DFT results

An O atom (bonded to 3 In; 2.14 Å from the defect) at interstitial H (charge +1; as a hydroxyl; nearest metals In at 2.5 Å, In at 2.7 Å, In at 2.9 Å, In at 3.0 Å and In at 3.1 Å) in amorphous In-Ga-O with In:Ga = 3:1 was studied in LAK on r²SCAN geometries (remark: such values missed their lab check; a learned potential made the glass), where its quadrupole coupling C_Q of ¹⁷O equals 3.84 MHz.
An O atom (bonded to 2 Ga and 1 Zn at 1.84 to 1.94 Å) in amorphous Ga-Zn-O with Ga:Zn = 1:2 (sample 5, generated by quenching, no defect introduced) was studied in r²SCAN (remark: such values missed their lab check; a learned potential made the glass), where its quadrupole coupling C_Q of ¹⁷O equals 4.99 MHz and its field-gradient asymmetry η equals 0.43.